Computed values

Formula  Space group  Method  Remark  Enthalpy of formation [eV/atom]  expt.
TaSiC2  P3m1  GGA-PBEsol  -  0.0  -
SrLaZnTaO6  F-43m  MACE-MPA-0 (machine-learned potential)  -  -2.9  -
BaHgS2  R-3m  r²SCAN  -  -1.3  -
YSc2In3N6  P3m1  GGA-PBEsol  -  -0.9  -
CdI2-type TiTe2  -  PBE+D3(BJ)  -  -0.7  formation enthalpy = -50.9 kcal/mol
cubic perovskite CdTiO3  Pm-3m  r²SCAN  doubtful: it includes the strain energy of another functional's geometry  -2.4  CdTiO3 (phase not stated): formation enthalpy = -1231.8 kJ/mol (298 K)
orthorhombic CrVO4  Cmcm  AM05  not the ground state; doubtful: it includes the strain energy of another functional's geometry  -2.1  -
Zn5S2SeTe2  R3m  MACE-MPA-0 (machine-learned potential)  -  -0.6  -
Nb2O5  I4/mmm  GGA-PBEsol  -  -2.6  Nb2O5 (phase not stated): formation enthalpy = -455.2 kcal/mol, or -2.82 eV/atom (298 K, combustion calorimetry)
Au2VCS  P-6m2  BLYP  -  0.5  -
Pb2HfSnO6  P4/m  MACE-MPA-0 (machine-learned potential)  -  -2.1  -
MoZr2TiSi8  Amm2  GGA-PBEsol  -  -0.6  -
TiPd  R-3m  PET-MAD-S 1.6 (machine-learned potential)  -  -0.4  -
LiCd2Al2  P4/nmm  GGA-PBEsol  -  0.1  -
Co4TiZrSi4  C2/m  GGA-PBEsol  -  -0.8  -
TiSiC2  P63mc  GGA-PBE  -  -0.1  -
GeBiGaSe4  I-4m2  PET-OMat-S (machine-learned potential)  -  -0.2  -
VO2  Pnma  r²SCAN  doubtful: it includes the strain energy of another functional's geometry  -2.6  VO2 (α): formation enthalpy = -714.1 kJ/mol (298 K)
HfSnO4  Pmmn  r²SCAN  -  -2.7  -
HfZrNb2O8  Pmm2  r²SCAN  doubtful: it includes the strain energy of another functional's geometry  -3.1  -
BaSc2HfO6  R32  vdW-DF-C09  doubtful: it includes the strain energy of another functional's geometry  -3.6  -
AgIn2N  P4/mmm  SevenNet-0 (machine-learned potential)  -  0.7  -
La3YO6  Cm  r²SCAN  -  -3.8  -
NbMoSi4  Cmme  r²SCAN  -  -0.4  -